First-principles data

| compound | space group | functional | remark | net spin moment [Bohr magnetons per atom] |
|---|---|---|---|---|
| Eu<sub>2</sub>ScSbO<sub>6</sub> | C2/m | DFT (r2SCAN) | - | 1.40 |
| Mn4Ni3Cu3Si2 | Amm2 | DFT (r2SCAN) | - | 0.00 |
| Li<sub>2</sub>BeGe | P6<sub>3</sub>/mmc | DFT (r2SCAN) | - | 0.00 |
| BaMgAs | I4/mmm | DFT (r2SCAN) | - | 0.00 |
| cubic Li<sub>3</sub>Sb | - | DFT-PBE | - | 0.00 |
| TlYCl<sub>2</sub>F<sub>2</sub> | P4/mmm | DFT (r2SCAN) | - | 0.00 |
| MnZn<sub>7</sub> | Fm-3m | DFT (r2SCAN) | - | 0.00 |
| BaNiRuAs<sub>2</sub> | I-4m2 | DFT (r2SCAN) | the magnetic order is undecided | 0.10 |
| RbWF6 | P42/mcm | DFT-PBE | - | 0.00 |
| Ti<sub>2</sub>Fe<sub>3</sub>P | P6<sub>3</sub>/mmc | DFT (r2SCAN) | - | 0.77 |
| ordered K<sub>0.5</sub>Na<sub>0.5</sub>SbS<sub>2</sub> | P1 | r²SCAN+rVV10 | - | 0.00 |
| Ag<sub>6</sub>Cr<sub>2</sub>O<sub>9</sub> | P-3m1 | DFT (r2SCAN) | - | 0.00 |
| ErCuAs<sub>2</sub> | P4/nmm | DFT (r2SCAN) | 4f moments left out | 0.00 |
| FeF<sub>3</sub> | Im-3 | hybrid DFT (HSE06) | - | 0.00 |
| PbPdF4 | P42/mmc | DFT (r2SCAN) | - | 0.00 |
| Hf2CdN | P63/mmc | DFT (r2SCAN) | - | 0.00 |